Calculated properties

formula, symmetry, theory, result
Mg2FeIrGe2, "Ibam, orthorhombic", r2SCAN meta-GGA, Fe 3d projected DOS at the Fermi level (states/eV per Fe atom) 0.34; Ir 5d projected DOS at the Fermi level (states/eV per Ir atom) 0.28; Ge 4s projected DOS at the Fermi level (states/eV per Ge atom) 0.016; Ge 4p projected DOS at the Fermi level (states/eV per Ge atom) 0.19
Sc2PdZn, "Fm-3m, cubic", r2SCAN meta-GGA, number of electrons in occupied 3d states per Sc atom 1.9; mean energy of the filled scandium 3d states measured from the Fermi level -1.93 eV; number of electrons in occupied 4d states per Pd atom 9.3; mean energy of the filled palladium 4d states measured from the Fermi level -3.62 eV; number of electrons in occupied 3d states per Zn atom 9.9; mean energy of the filled zinc 3d states measured from the Fermi level -7.38 eV
InSb2Se, P21/m, r²SCAN+rVV10, number of electrons in occupied 5s states per In atom 1.2; mean energy of the filled indium 5s states measured from the Fermi level -5.44 eV; number of electrons in occupied 5p states per In atom 1.6; number of electrons in occupied 5s states per Sb atom 1.7; mean energy of the filled antimony 5s states measured from the Fermi level -9.14 eV; number of electrons in occupied 5p states per Sb atom 3.2
RbTlAl2Br8, "R-3, rhombohedral", r²SCAN+rVV10, number of electrons in occupied 4p states per Rb atom 6.0; DOS-weighted average of E − E_VBM over occupied Rb 4p states -9.34 eV; number of electrons in occupied 6s states per Tl atom 2.0; DOS-weighted average of E − E_VBM over occupied Tl 6s states -3.08 eV; number of electrons in occupied 6p states per Tl atom 0.7; number of electrons in occupied 3p states per Al atom 1.6